Computed values

* Sn4NiMn (I422): r²SCAN density of states within about 0.4 eV of the Fermi level 0.516 states/eV per atom, spin polarisation near the Fermi level -15.33 %, largest spin moment on one atom 3.432 μB, energy of mixing from NiSn2 and MnSn2 in the I4/mcm structure 2.867 meV/atom
* VTiO4 (Pmma): DFT-LDA density of states within about 0.4 eV of the Fermi level 0.376 states/eV per atom, spin polarisation near the Fermi level 79.94 %, largest spin moment on one atom 0.940 μB
* Nb4Ta2CN5 (P-6m2), neutral C vacancy (VC), 48-site supercell: r²SCAN+rVV10+SOC density of states within about 0.4 eV of the Fermi level 0.225 states/eV per atom
* Al3Cu2Ba (Cmcm), Ni atom occupying a Cu lattice site (NiCu), 1-in-8 replacement: r²SCAN density of states within about 0.4 eV of the Fermi level 0.294 states/eV per atom
* A15 SnMo3, La atom occupying a Mo lattice site (LaMo), 16.7% La substitution: WC density of states within about 0.4 eV of the Fermi level 0.780 states/eV per atom
* beta-AuTi3: HSE density of states within about 0.4 eV of the Fermi level 0.661 states/eV per atom
* dinickel boride (I4/mcm), Cl atom occupying a B lattice site (ClB), 1-in-8 replacement: MS-B86bl density of states within about 0.4 eV of the Fermi level 0.596 states/eV per atom
* W2NbB6 (R-3m): r²SCAN-L density of states within about 0.4 eV of the Fermi level 0.351 states/eV per atom
* FeRuCaP2 (I-4m2): v2-sregTM density of states within about 0.4 eV of the Fermi level 0.411 states/eV per atom
* AgPt2Mn (P4/mmm): r²SCAN density of states within about 0.4 eV of the Fermi level 0.471 states/eV per atom, largest spin moment on one atom 4.085 μB
* La4Ce2CoSn2 (Amm2): AM05+SOC density of states within about 0.4 eV of the Fermi level 2.633 states/eV per atom, largest spin moment on one atom 0.636 μB, largest orbital moment on one atom, in size 0.640 μB
* MoNb4CN4 (P3m1), neutral C vacancy (VC), 40-site supercell: r²SCAN density of states within about 0.4 eV of the Fermi level 0.264 states/eV per atom
* 1T-niobium disulfide, Ge atom occupying a Nb lattice site (GeNb), 1-in-9 replacement: BEEF-vdW density of states within about 0.4 eV of the Fermi level 0.483 states/eV per atom
* WPt12 (Im-3), neutral Pt vacancy, 26-atom cell: HSE density of states within about 0.4 eV of the Fermi level 0.744 states/eV per atom
* GaIn2P2As (P-3m1), neutral P vacancy (VP), 24-site supercell: HISS density of states within about 0.4 eV of the Fermi level 0.264 states/eV per atom
* Ta4NiAl (P4/mcc), Sn substituting for Al, 1 in 4: GGA-PBEsol density of states within about 0.4 eV of the Fermi level 0.734 states/eV per atom
* Ti2PdCu2 (P4/nmm), neutral Ti-on-Pd antisite, 40-atom cell: r²SCAN density of states within about 0.4 eV of the Fermi level 0.655 states/eV per atom
* Al4Ga2N3As3 (P3m1), neutral N vacancy (VN) (next to 4 Al), 36-site supercell: optB88-vdW density of states within about 0.4 eV of the Fermi level 0.166 states/eV per atom
* Au4PtSc5 (P4/mmm): SG4 density of states within about 0.4 eV of the Fermi level 0.818 states/eV per atom
* Al3W (Pmm2), neutral Al vacancy (VAl) (site 3 of 3), 32-site supercell: HISS density of states within about 0.4 eV of the Fermi level 0.246 states/eV per atom
* α-copper(II) orthovanadate: GGA-PBEsol density of states within about 0.4 eV of the Fermi level 0.319 states/eV per atom, spin polarisation near the Fermi level -37.34 %, largest spin moment on one atom 0.505 μB
* InNi3 (P63/mmc): TASK density of states within about 0.4 eV of the Fermi level 0.837 states/eV per atom, spin polarisation near the Fermi level -53.79 %, largest spin moment on one atom 0.311 μB
* Y3Ta6ON11 (Amm2), close pair: HISS density of states within about 0.4 eV of the Fermi level 0.138 states/eV per atom
* β-diniobium carbide (P-31m), B atom occupying a C lattice site (BC) (site 1 of 2), 8.33% B substitution: HSE density of states within about 0.4 eV of the Fermi level 0.359 states/eV per atom
* In3Pd2 (P-3m1), Be atom occupying a Pd lattice site (BePd), 1-in-18 replacement: GGA-PBEsol density of states within about 0.4 eV of the Fermi level 0.264 states/eV per atom
* AlGa2ZnBa (I-4m2): r²SCAN density of states within about 0.4 eV of the Fermi level 0.317 states/eV per atom
* pentaniobium trisilicide (Fmmm): optB88-vdW density of states within about 0.4 eV of the Fermi level 0.429 states/eV per atom
* lanthanum polonide (Fm-3m), neutral Po vacancy (VPo), 32-site supercell: BEEF-vdW density of states within about 0.4 eV of the Fermi level 1.031 states/eV per atom
* Al4Ni2RhRu (P4/mmm), Ag atom occupying a Ru lattice site (AgRu), 1-in-4 replacement: GGA-PBEsol density of states within about 0.4 eV of the Fermi level 0.453 states/eV per atom
* YLu2AlN (P4/mmm): MGGAC density of states within about 0.4 eV of the Fermi level 0.384 states/eV per atom
* ordered MoCoGe0.25Si0.75 (C2): GGA-PBEsol density of states within about 0.4 eV of the Fermi level 0.709 states/eV per atom
* MnCo2CSn (P4/mmm), Pd substituting for Co, 1 in 12: GGA-PBEsol (remark: doubtful) density of states within about 0.4 eV of the Fermi level 0.797 states/eV per atom, spin polarisation near the Fermi level -14.08 %, net spin moment of the cell 3.204 μB, largest spin moment on one atom 0.682 μB